1. aluminum arsenate [#152]: r²SCAN+rVV10 shear elastic modulus 27 GPa, modulus of elasticity 65 GPa
2. calcium oxide: r²SCAN+rVV10 shear elastic modulus 84 GPa, modulus of elasticity 205 GPa [expt.: shear modulus 74 GPa (single crystal, 273 K), Young's modulus 200 GPa (ceramic)]
3. Ag₂AlGaS₄ [#82]: r2SCAN shear elastic modulus 20 GPa, modulus of elasticity 55 GPa
4. Pt2PdSi [Cmcm]: r2SCAN shear elastic modulus 41 GPa, modulus of elasticity 117 GPa